First-principles data

fluorinated (-111) face of monoclinic-phase HfO2 carrying 18.3 fluorine atoms per square nanometer, surface Hf atom (bonded to 4 F and 4 O; 2.2 Å below the adsorbate-free surface's top heavy atom) beside intact adsorbed EtSH, areal coverage of 0.76 per square nanometer by r2SCAN+rVV10 (remark: the surface is metastable, as it has a lower form; a bond of the surface opens) => shortest Hf–F bond 1.90 angstrom, maximum Hf–F bond length 2.23 angstrom, shortest Hf–O bond 2.10 angstrom, maximum Hf–O bond length 2.39 angstrom
aqueous conversion of [Sn(SO4)(H2O)3] (distorted seesaw, singlet, ligand bound by 1 sulfuryl O) to [Sn(SO4)(H2O)2] (trigonal pyramidal, singlet, ligand bound by 1 sulfuryl O), balanced by liquid water; ligand, in any protonation state: sulfate by PBE0-D3(BJ)/SMD//B3LYP-D4 with no outer waters (remark: not checked against measurements) => standard ΔG at 25 °C -0.1 kJ/mol
GaN, Ni_i, spin magnetic moments of 2 and 1 μB in charge states +2 and +1, respectively by HSE06 (remark: such values missed their lab check) => spectral width of the emission at T = 0 K (e⁻ capture, initial q = +2) 0.35 eV
Hf0.5Zr0.5O2 in the monoclinic P21/c phase with cation-site fractions of 6.25% Al and 6.25% Sc and a compensating O-site vacancy fraction of 3.12%, σ = 0, single SQS configuration, Hf14Zr14Al2Sc2O62 by r2SCAN+rVV10 => average effective coordination number of Sc 5.7, mean bond distance of Sc to its bonded neighbours 2.099 angstrom, average effective coordination number of O 3.3, mean bond distance of O to its bonded neighbours 2.108 angstrom
amorphous InGaZnO4 with a low mass density of 4.75 g cm⁻³, O atom (bonded to 1 In, 1 Ga and 1 Zn at 1.80 to 2.02 Å), pristine, quenched model 5 by LAK on r2SCAN geometries (remark: such values missed their lab check; a learned potential made the glass) => NQCC C_Q for ¹⁷O 4.34 MHz
surface step C2H2* + O* → CHC* + OH* on the (0001) face of ruthenium by harmonic transition-state theory on r2SCAN+rVV10//rev-vdW-DF2 (remark: the same calculation in rev-vdW-DF2 missed its lab check on barriers) => log10(k_f/s⁻¹) at 200 °C, per site at unit coverages -5.7, log10(k_f/s⁻¹) at 300 °C, per site at unit coverages -2.3, log10(k_f/s⁻¹) at 400 °C, per site at unit coverages 0.0, log10 k_b (s⁻¹ per site, unit coverages) at 300 °C 2.8
Ir(111) surface with a 1/4 ML (2×2) oxygen overlayer in fcc hollow sites, O atom (bonded to 3 Ir of the surface) of reacted N2O (split into N2 (on Ir) and O (on Ir)), areal coverage of 0.98 per square nanometer by PBEsol ΔSCF on r2SCAN+rVV10 geometries (remark: other products may be lower) => O 1s BE (vs. E_F, one-point calibration to experiment) 530.20 eV
reaction cyclo[C(CH3)CH2CH2CHCH]* → MeCpH* + H* on Rh(211), MeCpH: 1-methylcyclopentadiene by harmonic transition-state theory on optB88-vdW//rev-vdW-DF2 (remark: the same calculation in rev-vdW-DF2 missed its lab check on barriers) => log10 of the forward rate constant in s⁻¹ at 200 °C 10.6, log10 of the forward rate constant in s⁻¹ at 300 °C 10.9, log10 of the forward rate constant in s⁻¹ at 400 °C 11.1, log10 k_b (s⁻¹ per site, unit coverages) at 300 °C 6.6
SiO2 (amorphous, surface OH: 4.1 nm⁻²), band of the O-H stretch of hydrogen-bonded OH bonded to Si (the 2nd highest in wavenumber of 3 such; one mode per cell) at the reacting site before the step O-H* + O-Hf(C5H5)(NMe2)2* → (O)2Hf(C5H5)(NMe2)* + HNMe2 (earlier: HfCp(NMe2)3 binds at O-H and loses NMe2 as HNMe2), 1.5 nm² supercell by r2SCAN+rVV10 (remark: not checked against measurements; one small patch, and a learned potential made the glass) => out-of-plane IR intensity per cell 2.6 km/mol
Ta single atom + V_S(top) in free-standing 1H-WS2 monolayer by RPBE on r2SCAN+rVV10 geometries (remark: not checked against measurements; from below, a trap on the path costs more to leave) => permeation barrier through the sheet from the upper side, relative to the adsorption site where the atom lands 3.85 eV, E_b(bottom→top) through the sheet, referenced to the landing site 0.73 eV
beta-MoSi2 (P6222), Na_i by r2SCAN (remark: a lower state may be missing) => unpaired-electron count n_unp at a net charge of +1 0.0, unpaired-electron count n_unp at a net charge of 0 1, on-site magnetic moment of Na in the 0 charge state, integrated over the PAW sphere 0.00 μB
reaction [Hg(OH)(H2O)2]⁺(aq) ⇌ [Hg(OH)2(H2O)](aq) + H⁺(aq) by ωB97M-V/SMD//B3LYP-D4 with no outer waters and a literature proton hydration energy (remark: this method missed its lab check; the method's mean absolute error on like measurements is 4.1 log units) => −log₁₀ K_a (T = 25 °C) -2.4, standard reaction free energy ΔG° at 25 °C -13.8 kJ/mol
rhombohedral Al2O3 (R-3c), α-Al2O3 structure type, uniaxial deformation normal to the (11-20) plane, no Poisson relaxation by r2SCAN (remark: past the first instability in r2SCAN) => Al-O bond length (most elongated bond of this type) under a tensile strain of 15% 2.161 angstrom, Al-O bond length (most elongated bond of this type) under a tensile strain of 16.5% 2.196 angstrom, Al-O bond length (most elongated bond of this type) under a tensile strain of 18% 2.372 angstrom
interstitial fluorine in amorphous indium gallium oxide (In:Ga = 1:5), site of a twofold-coordinated fluoride anion at charge -1, F–Ga distances of 1.98 and 2.04 Å, Fermi energy at the conduction band edge, with respect to ½F2 by HISS (remark: a learned potential made the glass; not checked against measurements; one site in one model) => charged-state formation energy (q = -1) -3.73 eV
adsorbed SiH4 on Mo(110) with preadsorbed (CH3)3CN at 2.9 per nm², 1.75 nm² surface supercell by rev-vdW-DF2 (remark: this method missed its lab check on clean surfaces; it may split as it lands) => binding energy to the surface (negative if bound) -2.29 eV
P in place of Al at the Σ = 7 (321) symmetric tilt grain boundary (tilt axis [-111]) in CsCl-type RuAl, X_Al substitutional at the GB, distance to GB plane 2.3 Å, one X atom per 1.00 nm² by r2SCAN (remark: not checked against measurements) => energy change on moving the solute from a substitutional site in bulk RuAl to the segregation site -0.07 eV